Simulation summary

* YBiAlRhO₆ (P1̄, #2), sodium at an interstitial site: r2SCAN, against HSE06's band edges defect donor level below the conduction band edge 1.05 eV, acceptor level position above E_v 2.16 eV, deepest defect level measured from the nearest band edge 1.05 eV
* Mn₂Co₂NiRhSn₂ (R3m, #160): DFT-r2SCAN mass density 9.24 g/cc, E_compound − E_competing phases -5 meV per atom, E_coh 4.36 eV/atom, electronic density of states at the Fermi level N(E_F) 0.19 per eV per atom
* SrGa₂(SeO₃)₄ (P1̄, #2): DFT-HSE06 calculated minimum direct band gap 5.72 eV
* manganese iron silicide (Mn₂Fe₃Si₃) (Cmcm, #63): DFT-r2SCAN modulus of elasticity in shear 92 GPa, E 232 GPa
* RbVO3 (Pbcm): DFT-r2SCAN modulus of elasticity in shear 14 GPa, E 35 GPa
* silver magnesium aluminum selenide (AgMg₂AlSe₄) (I4̄2m, #121), (110)-oriented surface: r2SCAN+rVV10 surface energy γ 0.61 J m⁻²
* Li₆Cd₂ZnSi₃Se₁₂ (Pmn2₁, #31): r2SCAN with spin-orbit coupling r2SCAN spin splitting at the conduction band minimum 0.000 meV, r2SCAN k-linear spin-splitting coefficient at the CBM 0.10 eV Å, proportion of Rashba-type spin texture at the CB edge calculated with r²SCAN 61 %, single-axis share of the spin texture at the conduction band minimum in r²SCAN 99 %, overall single-axis fraction of the CBM spin texture (r2SCAN) 99 %, r2SCAN VBM valley splitting 0.000 meV
* V₂CSe₂(0001) (P3̄m1, #164): DFT-r2SCAN surface energy γ 0.04 J m⁻²
* 1T-MoS₂(101̄2): r2SCAN+D4 (remark: perhaps lowered by a distortion) surface energy γ 0.25 J m⁻²
* ordered AcSe₀.₅S₀.₅(101̄4) (R3̄m, #166): DFT-r2SCAN work function 1.91 eV
* MgAl₂O₄ spinel (Fd3̄m, #227): DFT-HSE06 bulk modulus K at the HSE06 level 202 GPa, HSE06 shear modulus G 107 GPa, HSE06 Young's modulus 272 GPa; vs lab value: bulk modulus 194 GPa (spinel, K' fixed at 4, high-pressure X-ray diffraction), shear modulus 108.5 GPa (cubic), Young's modulus 238 GPa (spinel, ceramic, 5% porosity)
* cesium beryllium iodide (Cs₂BeI₄) (C2/m, #12): r2SCAN+rVV10 mass density 4.26 g/cc, E_compound − E_competing phases 35 meV per atom, E_coh 2.93 eV/atom
* K₂Sn(AsO₄)₂ (P3̄, #147), neutral oxygen vacancy, O-rich: DFT-r2SCAN E_f 2.62 eV
* LuCuS2 (P3m1): HSE06 with spin-orbit coupling calculated VBM–CBM gap 2.40 eV
* Li2SiS3 (Cmc21): r2SCAN+rVV10 V/N 19.3 Å^3/atom
* SmPd2Pb (Fm-3m): DFT-r2SCAN K_0 103 GPa